Calculated properties

- N<sub>4</sub>VW<sub>3</sub> (Imm2): SevenNet-l3i5 (machine-learned potential) formation energy -0.4 eV/atom
- CuS<sub>4</sub>Se<sub>4</sub>Zr<sub>4</sub> (F-43m): r²SCAN formation energy -1.6 eV/atom
- Hf<sub>2</sub>PtS<sub>4</sub>Se<sub>2</sub> (P3m1): HSE06+D3(BJ) formation energy -1.4 eV/atom
- Cl<sub>5</sub>ILi<sub>4</sub>Tl<sub>2</sub> (I-42m): GGA-PBEsol formation energy -1.5 eV/atom
- HfNi3Ge2 (P63/mmc): GGA-PBEsol formation energy -0.6 eV/atom
- Ru3PtGeSi3 (P4mm): GGA-PBEsol formation energy -0.5 eV/atom
- Pb<sub>6</sub>SrY (Fm-3m): r²SCAN formation energy -0.4 eV/atom
- Al<sub>6</sub>Gd<sub>2</sub>YZn<sub>6</sub> (Fmmm): r²SCAN formation energy -0.5 eV/atom